Computed values

| compound | case | method | remark | result |
|---|---|---|---|---|
| reaction Ru(chd)(CO)3* → Ru(CO)3* + chd* on Al-terminated RuAl(100) precovered with 14.9 Al per nm² | 1.61 nm² cell, chd: 1,3-cyclohexadiene | RPBE//rev-vdW-DF2 | the layer is metastable; the clean surface's value is doubtful; DFT didn't follow the whole path; it binds differently on the clean surface | energy of the transition state less that on the clean surface, both relative to the gas 0.90 eV |
| reactant complex of the gas-phase oxidative addition Ru(acac)2(CO) + CH3CH2I → Ru(C2H5)(acac)2I(CO) | singlet; acac: acetylacetonate | PW6B95-D3(BJ)//ωB97X-D3(BJ) | not checked against measurements | enthalpy at 298 K relative to the separated reactants -71.3 kJ/mol |